First-principles data

HSE06 ΔSCF on r2SCAN+rVV10 geometries run on amorphous Al2O3 with 7.2 OH per nm², C atom (bonded to N and 3 C; one of 2 alike) of intact adsorbed W(NtBu)2(NMe2)2, coverage 0.45 per nm² (remark: its lab check passed, but had no case like this; one small patch, and a learned potential made the glass; the surface is metastable, as it has a lower form; at best metastable, as a reacted form is lower) finished: C 1s binding energy (referenced to the vacuum level of the adsorbate-free surface, calibrated to one measured line) = 291.18 eV
HISS run on O vacancy complexed with NH near the o-Hf₀.₅Zr₀.₅O₂(100)/a-SiO₂ heterointerface, 0.3 Å from interface 1, on the orthorhombic Hf₀.₅Zr₀.₅O₂ side (remark: one site in one model; a metastable level in HSE06; the same calculation in HSE06 missed its lab check) finished: Et − EV (+1/0, o-Hf₀.₅Zr₀.₅O₂) = 1.59 eV
harmonic transition-state theory on r2SCAN+rVV10//rev-vdW-DF2 run on SiH₂I₂* → SiHI₂* + H* step on a NiSi(111) slab with Ni/Si termination and 1.3 iPr-amd per nm² already adsorbed, 1.54 nm² cell, iPr-amd: N,N'-diisopropylacetamidinate (remark: the same calculation in rev-vdW-DF2 missed its lab check on clean surfaces' barriers; an adsorbed state may be short-lived) finished: log10 of the rate constant of the forward reaction in s⁻¹ at 200 °C = 13.0, log10 of the rate constant of the forward reaction in s⁻¹ at 300 °C = 13.1, log10 of the rate constant of the forward reaction in s⁻¹ at 400 °C = 13.1
optB88-vdW//rev-vdW-DF2 run on reaction Co(acac)2* → Co(CH3C(O)CHC(CH2)O)(acac)* + H* on Si-terminated CoSi2(111) precovered with 4.0 CH3 per nm², 1.49 nm² cell, acac: acetylacetonate (remark: the same calculation in rev-vdW-DF2 missed its lab check on clean surfaces' barriers; the surface itself rearranges; it binds differently on the clean surface) finished: TS energy shift, covered minus clean surface, gas-referenced = 0.55 eV